With HSE06, we obtain for an O vacancy in a stack of amorphous HfO2 between TiN(001) electrodes (2.2 Å from the electrode's outer plane at interface 2, at a site bonded to 3 Hf + 1 Ti, 8.6×10¹³ per cm²) (remark: one site in one model; the defect moves or rebonds away from this site) a number of electrons transferred from the defect to the electrode (Bader) of 1.09.